Computed values

Calculations on the etch step (*O)2SiF2 + CF2(g) → (*O)SiF2-CF2-*O (CF2 inserting into the Si-O back bond; once the site has reacted with 1 HF) on a-SiO2 with 4.1 surface OH sites per nm² (at a site with one Si that starts bonded to F at 1.57, F at 1.58, O at 1.59 and O at 1.61 Å, whose 1.61 Å bond breaks, 1.45 nm² cell) with r²SCAN+rVV10 (remark: one patch of a glass that a learned potential made; one site of one small amorphous model; the surface is metastable, as it has a lower form) yield a zero-point correction to the activation barrier (from the adsorbed state) of 0.02 eV, a zero-point correction to the transition-state energy (relative to the separated reactants) of 0.06 eV, a zero-point correction to the adsorption energy before reaction of 0.05 eV and a zero-point correction to the reaction energy (from the separated reactants to the product) of 0.11 eV.

With r²SCAN+rVV10, we obtain for the reaction PH3(g) → PH2* + H* (dissociative adsorption) at the two atoms of one dimer (bare Si and bare Si) on clean Si(001)-2x1 with its in-plane lattice constant changed by −3.0% (2.22 nm² cell) a zero-point correction to the activation barrier (from the adsorbed state) of -0.10 eV, a zero-point correction to the transition-state energy (relative to the separated reactants) of 0.00 eV, a zero-point correction to the adsorption energy before reaction of 0.10 eV and a zero-point correction to the reaction energy (from the separated reactants to the product) of 0.06 eV.

With r²SCAN+rVV10, we obtain for the etch step (*Si)SiCl3 + *Ge-Cl → *Si-*Ge + SiCl4(g), where the two that stay were already bonded before the step (SiCl4 leaving, with a neighbour's Cl; once the site has reacted with 2 HCl) on Si0.5Ge0.5(100)-(2×1) with its dimer atoms each bearing one Cl (1.22 nm² cell) (remark: includes the strain of a crowded layer; one random arrangement of the alloy) a zero-point correction to the activation barrier of -0.03 eV and a zero-point correction to the reaction energy (to the separated products) of -0.04 eV.